First-principles data

When a cubic InCuAuCo(110) slab (space group F-43m) (4.3 Å thick) is calculated with DFT-LDA (remark: doubtful), the spin polarisation in the vicinity of the Fermi level is -67.56 % and the maximum spin magnetic moment on a single atom is 1.089 μ_B.

When the (111) surface of L12 Ni3Fe (space group Pm-3m) (4.1 Å film) is calculated with DFT (PBE), the spin polarisation in the vicinity of the Fermi level is -67.76 % and the maximum spin magnetic moment on a single atom is 2.906 μ_B.

We ran DFT (PBEsol) on the (111) surface of L12 MnZn3 (space group Pm-3m) (8.8 Å film) (remark: not the ground state; doubtful) and found that its spin polarisation in the vicinity of the Fermi level is -25.72 %.

When a tetragonal VLaLiO4(100) slab (space group P4/nmm) (3.8 Å thick) is calculated with DFT (PBE) (remark: doubtful: differences from other cells or methods may come from unequal k-meshes, smearings or other settings), the spin polarisation in the vicinity of the Fermi level is 99.28 %.

When orthorhombic CoAs (space group Pnma) is calculated with DFT (PBE) (remark: doubtful: the average over energy may be far from the value at the Fermi level itself, and can even change the other way), the spin polarisation in the vicinity of the Fermi level is 8.74 %.

We ran optB86b-vdW on a thin film exposing the (001) face of In (about 7 Å thick, with iron in place of the outermost indium) and found that its spin polarisation in the vicinity of the Fermi level is -33.39 % and its maximum spin magnetic moment on a single atom is 2.643 μ_B.

When the (11-20) surface of PdNi2 (space group P-3m1) (3.9 Å film) is calculated with DFT (PBEsol), the spin polarisation in the vicinity of the Fermi level is -77.65 % and the maximum spin magnetic moment on a single atom is 0.911 μ_B.

When a tetragonal Al2AgCo(110) slab (space group P4/mmm) (4.0 Å thick) is calculated with DFT-LDA (remark: doubtful), the spin polarisation in the vicinity of the Fermi level is -5.63 %.